Computed values

ordered Si2.25Ge0.75N4 in P1, #1 by r2SCAN+D3(BJ) (remark: doubtful: it includes the strain energy of another functional's geometry) → heat of formation -1.0 eV per atom
ordered Mg0.2Cd0.8O in Cm, #8 by PBE+D3(BJ) (remark: doubtful: it includes the strain energy of another functional's geometry) → heat of formation -1.3 eV per atom
OsRu3GeSn3 in P1, #1 by PBEsol → heat of formation 0.0 eV per atom
Ga3Al2InN6 in P31m, #157 by SevenNet-l3i5 (machine-learned potential) → heat of formation -0.7 eV per atom
Ni2TlS2 in I4/mmm by PBE (remark: doubtful: it includes the strain energy of another functional's geometry) → heat of formation -0.3 eV per atom
NaLiNb2O6 in R3 by PBEsol (remark: doubtful: it includes the strain energy of another functional's geometry) → heat of formation -2.6 eV per atom
ZrTi4N5 in I4/m by r2SCAN → heat of formation -1.9 eV per atom
SbAsO4 in P21/m, #11 by PBE+D3(BJ) → heat of formation -1.3 eV per atom
MoSeTe in R3m, #160, isolated sheet, 1L nanosheet by LDA (remark: doubtful: it includes the strain energy of another functional's geometry) → heat of formation -0.4 eV per atom
Ge5C3 in P-43m, #215 by LAK (remark: doubtful: it includes the strain energy of another functional's geometry) → heat of formation 0.6 eV per atom
Lu8Te in P-62m, #189 by PBE → heat of formation -0.3 eV per atom
SnGeSi4 in Imm2, #44 by SevenNet-l3i5 (machine-learned potential) → heat of formation 0.1 eV per atom
ordered GaSe0.5S0.5 in C2/m, #12 by PBE+D3(BJ) → heat of formation -0.6 eV per atom
Zn2SSe in P3m1 by PET-OMat-S (machine-learned potential) → heat of formation -0.8 eV per atom
In2GaB2AlAs6 in Cm, #8 by PET-MAD-S 1.6 (machine-learned potential) → heat of formation -0.2 eV per atom
Pb3S2Se in Immm by PBE (remark: doubtful: it includes the strain energy of another functional's geometry) → heat of formation -0.5 eV per atom
In6P4SbAs in Pm by PBEsol → heat of formation -0.2 eV per atom
PtTe2 in P-3m1 by PBE → heat of formation -0.4 eV per atom; vs experimental value: formation enthalpy -14 kcal/mol (298 K)
cubic SrF2 in Fm-3m by r2SCAN → heat of formation -4.2 eV per atom; vs experimental value: formation enthalpy -289 kcal/mol (298 K)
CuPt-ordered GaAs0.5Sb0.5 in R3m, #160 by PBE → heat of formation -0.2 eV per atom
Hg2MnReO6 in Fm-3m by optB88-vdW (remark: not the ground state; doubtful: it includes the strain energy of another functional's geometry) → heat of formation -1.3 eV per atom
Rb4HCl3 in P4/mmm, #123 by PBEsol → heat of formation -1.5 eV per atom
ZrMoS4 in Pmmn, sheet, 1 layer by PET-OMat-S (machine-learned potential) (remark: doubtful: it includes the strain energy of another functional's geometry) → heat of formation -1.0 eV per atom
RuPd3 in Pm-3m, #221 by PBEsol → heat of formation 0.2 eV per atom